Within MS-B86bl, Au2P2Se3S (space group No. 8) (remark: doubtful: it includes the strain energy of another functional's geometry) is found to have an excess enthalpy over a mechanical mixture of Pm AuPS2 and Pm AuPSe2 of 19.14 meV per atom.